Crystal	Space group	System	Functional	Remark	Result
AlZn<sub>4</sub>Cu<sub>4</sub>	I4/mmm	substitutional Hg impurity at the Zn site, 1 in every 12 substituted	LDA	-	electronic density of states near the Fermi level (within about 0.4 eV) 0.243 states/eV per atom
In<sub>8</sub>P<sub>3</sub>As<sub>5</sub>	P3m1	neutral missing As atom (site 4 of 5), 48-atom cell, chemical potentials of the pure elements	HSE06	doubtful: it includes the strain energy of another functional's geometry	E<sub>f</sub> 3.1 eV